the reaction Mo(PF3)6* → Mo(PF3)5* + PF3* on Mo(110) precovered with 4.6 N per nm², 1.75 nm² cell
functional: RPBE//rev-vdW-DF2
remark: the layer rearranges into a higher form than its reference, and a lower one may exist; the search may have missed a lower arrangement of the layer; only an estimate, as no saddle converged; the clean surface's cell may differ in width; the clean surface's value is doubtful
transition-state energy relative to that on the clean surface, both referenced to the gas phase: 0.64 eV

non-crystalline In-Zn oxide of metal composition In:Zn = 1:2, Zn atom (bonded to 4 O at 1.97 to 2.04 Å), defect-free, quenched sample 5
functional: HSE06 on r²SCAN geometries
remark: such values missed their lab check; a learned potential made the glass
QCC C_Q for Zn-67: 21.6 MHz

amorphous Ga-Zn oxide (Ga:Zn = 1:1), O atom (bonded to 2 Ga and 2 Zn; 3.29 Å from the defect) at interstitial H (charge -1; as a hydroxyl; nearest metals Zn at 2.2 Å, Zn at 2.5 Å, Ga at 2.7 Å, Ga at 2.8 Å and Ga at 3.0 Å)
functional: r2SCAN
remark: such values missed their lab check; a learned potential made the glass; metals trap two of the electrons; the sign means little, as η is near 1
¹⁷O quadrupole coupling C_Q (eQV_zz/h): -2.96 MHz
electric field gradient asymmetry parameter: 0.91

Si–O bond cleavage in Si(OH)F2-OSi(OH)3 (a cluster model of SiO2) by H2F3⁻ in aqueous solution, 3 further explicit waters, etchant at 1 mol/L, an alternative to the lowest path found, associative path
functional: r²SCAN-D4/SMD//B3LYP-D4
remark: this method missed its lab check
free energy of activation ΔG_act (25 °C, max. rise from reactants or any prior minimum): 29.4 kJ/mol

rutile MgF2 (P42/mnm), Ir on Mg's site
functional: r²SCAN with HSE06 band edges
zero-phonon line for hole capture in charge state 0: 5.63 eV
relaxation energy for hole capture in charge state 0: 2.38 eV
mean phonon energy of the q → q + 1 hole-capture transition with q = 0: 50 meV
S (Huang–Rhys, lower bound) for h⁺ capture at q = 0: 48.1
classical barrier ΔE_b for non-radiative hole capture in the 0 charge state: 1.11 eV
spectral width of the emission at T = 300 K (h⁺ capture, initial q = 0): 0.94 eV

gaseous CoF2, name: cobalt difluoride
functional: G0W0@ωB97X-D3(BJ)//ωB97X-D3(BJ)
remark: not checked against measurements
binding energy of occupied level 7 counted down from the HOMO, degenerate levels counted once: 14.8 eV
binding energy of occupied level 8 counted down from the HOMO, degenerate levels counted once: 14.9 eV
binding energy of occupied level 9 counted down from the HOMO, degenerate levels counted once: 16.2 eV
binding energy of occupied level 10 counted down from the HOMO, degenerate levels counted once: 16.6 eV
binding energy of occupied level 11 counted down from the HOMO, degenerate levels counted once: 17.5 eV
binding energy of occupied level 12 counted down from the HOMO, degenerate levels counted once: 35.7 eV

Ga on Si's site near the interface of amorphous SiO2 on amorphous InGaZnO4 (model 2), 0.6 Å into the amorphous SiO2 from interface 1, at a site bonded to 4 O
functional: TASK
remark: one site in one model; one charge is only metastable; the same calculation in HSE06 missed its lab check
defect level (0/-1) above E_V of a-InGaZnO4: -0.10 eV

zircon (ZrSiO4), phosphorus incorporated on the silicon sublattice complexed with a vacancy on the zirconium sublattice, in its lowest form at each charge
functional: HSE06
remark: not checked against measurements
defect relaxation volume in charge state -1 at E_F = E_VBM: 4.3 Å³
ΔV_rel (q = -1, E_F = E_C): -0.1 Å³
linear strain dependence of the formation energy under in-plane biaxial tension on (001), defect charge -1, Fermi level pinned at the valence band edge: -63 meV/%
lowest slope of formation energy vs. tensile strain among defect orientations, uniaxial stress along [100], charge -1, Fermi level at the valence band maximum: -112 meV/%
maximum strain derivative of the defect formation energy over orientations, uniaxial tension along [100], charge state -1, Fermi level at the VBM: 51 meV/%

(2×1)-reconstructed Si(100) surface with each dimer atom capped by a single H, band of the skeletal bend at Mo bonded to three N and Si (mixed with the motion of the slab's own bonds; the lower in wavenumber of 2 such; one mode per cell) at the reacting site after the step Si-H* + Mo(NtBu)2(NMe2)2 → Si-Mo(NtBu)2(NMe2)* + HNMe2, 1.2 nm² cell
functional: r²SCAN+rVV10
remark: the product may have lower forms; less sure, as it couples to atoms that were held
band position (harmonic approximation): 317 cm⁻¹
harmonic frequency ω of the deuterated analog (D for H): 284 cm⁻¹

B1 MgO, boron incorporated on the magnesium sublattice complexed with a vacancy on the magnesium sublattice, charge 0, spin 1/2, about Cs symmetry, nucleus: Mg with 6 O at 2.03 to 2.14 Å, 2.14 Å from the atom with the most spin, mean of 2 alike, the lower in isotropic coupling's size of 2 such
functional: PBEsol on HSE06 geometries
remark: HSE06, which gave the structure, may spread the hole too far; the isotropic part lacks core polarization
isotropic HFCC of magnesium-25: 1.61 MHz
b(²⁵Mg) = (A∥ − a)/2: -0.12 MHz

the third transition state in the aqueous cleavage of the Si-N bond of Si(NH2)2(OH)-N(SiH3)2 (a cluster model of silicon nitride) by two HF, 3 further explicit waters, etchant at 1 mol/L, its parts already together, associative path; at this point: Si-F forms
functional: ωB97M-V/SMD//B3LYP-D4
Wiberg bond index of the Si–N bond to the leaving group: 0.69
intrinsic atomic orbital (IAO) charge on the Si center: 1.83 e
IAO charge on the leaving N: -1.34 e
Si-F WBO (bond being formed): 0.10

corundum (Al2O3), silicon incorporated on the aluminum sublattice complexed with zirconium incorporated on the aluminum sublattice, charge +1, spin 1/2, about C1 symmetry, nucleus: Al with 6 O at 1.83 to 2.03 Å, 3.53 Å from the atom with the most spin
functional: DD-PBE0 on HSE06 geometries
remark: this charge is never the stable one
²⁷Al nuclear quadrupole coupling constant (NQCC): -7.28 MHz
net unpaired spin inside the atomic Voronoi polyhedron: 0.005 electrons